Simulation summary

At the r2SCAN level, Cs4LiNi5S8 [Pm] (close dopant pair) shows a closest separation of the Li atom pair of 2.951 Å.

According to MS2, Cu4S5SeSi2 [Cm] (remark: doubtful: it includes the strain energy of another functional's geometry) has a mixing energy relative to Cu2SiS3 and Cu2SiSe3 in the Cmc21 structure of 2.572 meV atom⁻¹.

According to SevenNet-0 (machine-learned potential), Fe5NiPd2Pt2 [P4mm] has a lowest ω_opt(Γ) (< 0 if imaginary) of 40.43 cm⁻¹.

At the HSE06 level, a Ge substitutional on O (Ge(O)) in Ag3NO3Se [R3c] (1-in-12 replacement) shows a theoretical max. energy gap near E_F of 1.362 eV and a theoretical energy separation between the highest filled and lowest empty states of 1.362 eV.

At the r2SCAN level, a neutral P-site vacancy (V(P)) (6-fold site) in CaP4Ru6 [P-6m2] (33-atom simulation cell, with respect to the elemental phases) shows an energy of formation of 4.72 eV.

At the r2SCAN+SOC level, a neutral Se-site vacancy (V(Se)) (next to 1 Hf and 2 Zr) in HfS4Se4Zr3 [P3m1] (36-atom simulation cell, with respect to the elemental phases) (remark: doubtful: it includes the strain energy of another functional's geometry) shows an energy of formation of 3.15 eV.

At the HSE06 level, the (110) surface of Sc2ZrPd [P4/mmm] (7.0 Å film) shows a density of states within about 0.2 eV of the Fermi energy of 0.955 states/eV per atom.

At the PBEsol level, a neutral Te-site vacancy (V(Te)) (site 2 of 2) in a sheet of In8S3Se3Te2 (32 atoms/cell) shows a theoretical max. energy gap near E_F of 0.800 eV and a theoretical energy separation between the highest filled and lowest empty states of 0.800 eV.

According to r2SCAN+rVV10+SOC, Zr substituting for Y in hcp Y [P63/mmc] (1 in 36) has an energy of substitution of 0.42 eV.

According to HSE03, the Sc2Zn2Zr3 (11-20) surface [R3m] (7.2 Å thick film) has a vacuum work function of 3.86 eV.

According to r2SCAN+D3(BJ)-ATM, a sheet of CdI2 [R-3m] (1 layer) has an ionisation energy of 6.65 eV.

According to HSE06, the CoPt5 (10-10) surface [P-62m] (8.2 Å thick film) has a vacuum work function of 4.92 eV.

At the r2SCAN level, Ta3NbRu2 [Amm2] shows a Voigt–Reuss–Hill shear modulus of 75.37 GPa, a Hill-averaged Young's modulus of 205.0 GPa, a mixing energy relative to Ta2Ru and Nb2Ru in the I4/mmm structure of -1.629 meV atom⁻¹, a Poisson's ratio (Hill) of 0.360, an aggregate compressional wave velocity V_P of 4.950 km s⁻¹ and a transverse elastic wave velocity in the polycrystal of 2.315 km s⁻¹.

At the PBEsol level, Li2Ta5NbO16 [Pc] shows a bulk modulus B of 113 GPa.

At the HSE06 level, the CsSe4TlY2 (11-20) surface [P-6m2] (4.1 Å thick film) shows an ionisation energy of 5.73 eV.

According to HSE06, a Bi substitutional on S (Bi(S)) (site 2 of 2) in 4H-zinc sulfide [P6_3mc] (1-in-16 replacement) (remark: doubtful) has a theoretical max. energy gap near E_F of 1.332 eV, a total spin magnetic moment of the cell of 0.000 Bohr magnetons and a largest local spin magnetic moment μ_spin of 0.000 Bohr magnetons. Measurements on undoped ZnS (4H, P63mc) find a band gap of 3.85 eV.

At the SevenNet-0 (machine-learned potential) level, neutral C in an interstitial position (C(i)) in In8IrO8 [I4/mmm] (34-atom simulation cell, with respect to the elemental phases) shows an energy of formation of 2.97 eV.

At the r2SCAN+D3(BJ) level, a neutral Ga vacancy (next to 2 N) in Ga2NAs [Cm] (32-atom cell) shows a density of states within about 0.4 eV of the Fermi energy of 0.134 states/eV per atom.

At the LDA level, the (100) surface of MgPtIn [I4mm] (12.1 Å film) shows a density of states within about 0.2 eV of the Fermi energy of 0.293 states/eV per atom.

At the WC level, the Al8Ti (110) surface [I4/mmm] (12.2 Å thick film) shows a density of states within about 0.2 eV of the Fermi energy of 0.559 states/eV per atom.

According to PBEsol, Co5Fe2Ni3 [P3m1] has a unit-cell parameter a of 2.452 Å and a unit-cell parameter c of 20.10 Å.

At the r2SCAN level, the CuIn6Sb2 (10-10) surface [P-62m] (13.6 Å thick film) shows a density of states within about 0.2 eV of the Fermi energy of 0.451 states/eV per atom.

At the HLE16 level, the MgS8V4 (001) surface [F-43m] (4.9 Å thick film) shows a magnetic moment of 0.46 μB/atom.

According to PET-OMat-S (machine-learned potential), the Al2GeLa2 (100) surface [Cmcm] (8.2 Å thick film) (remark: doubtful: the cells may differ in a second way, such as a distortion that only some of them made, so their differences needn't come from the stated change) has a surface formation energy of 0.93 J/m².